Simulation summary

When CaZnGe2O6 (C2/c) (600 K) is calculated with r2SCAN, the lattice thermal conductivity along the a axis within a single 100 nm grain is 2.2 W/m-K, the κ_L along b in a single 100 nm grain is 2.2 W/m-K and the κ_L ∥ c (within one 100 nm grain) is 3.2 W/m-K.
When Ba3HfZr2O9 (P-3m1) (at 600 K) is calculated with r2SCAN, the lattice thermal conductivity along the a axis within a single 100 nm grain is 2.3 W/m-K, the κ_L along b in a single 100 nm grain is 2.3 W/m-K and the κ_L ∥ c (within one 100 nm grain) is 2.2 W/m-K.
We ran r2SCAN on Ag2MgSiS4 (I-4) (300 K) and found that its lattice thermal conductivity along the a axis within a single 100 nm grain is 0.66 W/m-K, its κ_L along b in a single 100 nm grain is 0.66 W/m-K and its κ_L ∥ c (within one 100 nm grain) is 0.58 W/m-K.
We ran r²SCAN+U on BaCo2(PO4)2 (R-3) (300 K) and found that its lattice thermal conductivity along the a axis within a single 100 nm grain is 3.8 W/m-K, its κ_L along b in a single 100 nm grain is 3.8 W/m-K and its κ_L ∥ c (within one 100 nm grain) is 1.4 W/m-K.
We ran r²SCAN+U on Ca2CrSbO6 (P21/m) (at 300 K) and found that its lattice thermal conductivity along the a axis within a single 100 nm grain is 4.3 W/m-K, its κ_L along b in a single 100 nm grain is 5.6 W/m-K and its κ_L ∥ c (within one 100 nm grain) is 4.5 W/m-K.
When Sr2ScAlO5 (Cmc2_1) (300 K) is calculated with r2SCAN, the lattice thermal conductivity along the a axis within a single 100 nm grain is 6.9 W/m-K, the κ_L along b in a single 100 nm grain is 2.0 W/m-K and the κ_L ∥ c (within one 100 nm grain) is 2.1 W/m-K.
We ran r2SCAN on BeAl2S4 (I-42m) (600 K) and found that its lattice thermal conductivity along the a axis within a single 100 nm grain is 7.1 W/m-K, its κ_L along b in a single 100 nm grain is 7.1 W/m-K and its κ_L ∥ c (within one 100 nm grain) is 7.4 W/m-K.
We ran r2SCAN on SrLu2O4 (Pnma) (at 600 K) and found that its lattice thermal conductivity along the a axis within a single 100 nm grain is 1.8 W/m-K, its κ_L along b in a single 100 nm grain is 4.0 W/m-K and its κ_L ∥ c (within one 100 nm grain) is 1.7 W/m-K.
We ran r2SCAN on Ba4MgSi2N6 (Fddd) (at 600 K) and found that its lattice thermal conductivity along the a axis within a single 100 nm grain is 3.0 W/m-K, its κ_L along b in a single 100 nm grain is 0.78 W/m-K and its κ_L ∥ c (within one 100 nm grain) is 0.99 W/m-K.
We ran r2SCAN on AlSnSbO6 (P-31c) (600 K) and found that its lattice thermal conductivity along the a axis within a single 100 nm grain is 6.8 W/m-K, its κ_L along b in a single 100 nm grain is 6.8 W/m-K and its κ_L ∥ c (within one 100 nm grain) is 7.8 W/m-K.
When AuS (C2/m) (300 K) is calculated with r²SCAN+rVV10, the lattice thermal conductivity along the a axis within a single 100 nm grain is 1.7 W/m-K, the κ_L along b in a single 100 nm grain is 17 W/m-K and the κ_L ∥ c (within one 100 nm grain) is 7.0 W/m-K.
When CoMnAlO4 (P4122) (at 600 K) is calculated with r²SCAN+U, the lattice thermal conductivity along the a axis within a single 100 nm grain is 5.5 W/m-K, the κ_L along b in a single 100 nm grain is 5.5 W/m-K and the κ_L ∥ c (within one 100 nm grain) is 4.6 W/m-K.